[WC] rhombohedral Bi, +2% equibiaxial strain in (10-10), other strain components zero: D(E) averaged from about 0.2 eV below to about 0.2 eV above E_F = 0.133 states/eV per atom, energy difference ΔE with respect to the unstrained lattice = 7.176 meV per atom, ⟨σ_∥⟩ (tension positive) = 1.593 GPa
[r2SCAN] Ta2Se3 in P21/m, -0.75% (100) biaxial strain: D(E) averaged from about 0.2 eV below to about 0.2 eV above E_F = 0.385 states/eV per atom, energy difference ΔE with respect to the unstrained lattice = 1.084 meV per atom, ⟨σ_∥⟩ (tension positive) = -1.270 GPa
[r2SCAN] Pt2RuTi3Si3 in P3m1 (remark: doubtful: the average over energy may be far from the value at the Fermi level itself, and can even change the other way): D(E) averaged from about 0.2 eV below to about 0.2 eV above E_F = 0.459 states/eV per atom
[HSE06] Hf5C4O in R-3m, uniaxially strained by -1% along [11-20]: D(E) averaged from about 0.2 eV below to about 0.2 eV above E_F = 0.236 states/eV per atom